Computed values

Zr2Ta2SeSTe6 (P3m1), 1 + 1 superlattice; DFT (LDA) (remark: doubtful: it includes the strain energy of another functional's geometry); formation energy: -0.75 eV/atom
RbAuC2 (P4/mmm); DFT-r2SCAN; formation energy: 0.07 eV/atom
Ge2HfZrO6 (Pm), 1 + 1 superlattice; SevenNet-l3i5 (machine-learned potential); formation energy: -2.43 eV/atom
Ag2SnAsSe4 (P1); DFT-HSE06 (remark: doubtful: it includes the strain energy of another functional's geometry); formation energy: -0.18 eV/atom